Crystal & Symmetry & System & Functional & Remark & Result \\
\hline
CsGaSnTe4 & C2 & - & r2SCAN+rVV10 & - & ΔH$_{f}$ -0.57 eV atom⁻¹ \\
Tl$_{2}$InBr$_{3}$ (thallium indium bromide) & No. 63 & - & an optimally tuned hybrid (PBE-based, with a spin-orbit correction) & - & theoretical energy difference ΔE$_{g}$ between the smallest direct and fundamental band gaps using the optimally tuned (OT) hybrid 0.00 eV \\
Ca$_{3}$Sm$_{2}$Tc$_{3}$O$_{12}$ (calcium samarium technetium oxide) & No. 2 & - & HSE06 hybrid DFT & 4f levels left out & theoretical energy band gap 1.73 eV \\
β-SeO$_{2}$ & - & - & diffusion Monte Carlo on cohesion (with LDA's fixed nodes) & - & atomisation energy per atom calculated with diffusion QMC 3.29 eV atom⁻¹ \\
Lu$_{2}$Pt$_{2}$Sn intermetallic & No. 136 & no spin & r2SCAN meta-GGA & - & ΔH$_{f}$ -1.19 eV atom⁻¹ \\
V$_{2}$OSe$_{2}$ & No. 139 & - & DFT (PBE) & - & atomic volume 20.7 Å3/atom \\
KAuSe$_{2}$ (potassium gold selenide) & No. 127 & - & DFT (PBE) & - & theoretical energy band gap 0.89 eV \\
V$_{2}$ReNi intermetallic & No. 225 & - & r2SCAN meta-GGA & - & ΔH$_{f}$ -0.19 eV atom⁻¹ \\
KF$_{3}$ (potassium fluoride) & No. 141 & - & r2SCAN meta-GGA & - & D$_{calc}$ 2.48 g/cm3; energy above the convex hull of competing phases 157 meV atom⁻¹; cohesive energy (E$_{coh}$) 2.28 eV atom⁻¹ \\
BaUO$_{4}$ (barium uranium oxide) & No. 166 & - & r2SCAN meta-GGA & - & atomic volume 15.0 Å3/atom \\
K4Fe3F12 & R-3m & - & r2SCAN+U & - & D$_{calc}$ 3.44 g/cm3; energy above the convex hull of competing phases -6 meV atom⁻¹ \\
NaSi$_{2}$BO$_{6}$ & No. 5 & - & G0W0 from r2SCAN & - & offset of the lowest direct bandgap above the fundamental bandgap in one-shot GW before excitonic corrections 0.00 eV \\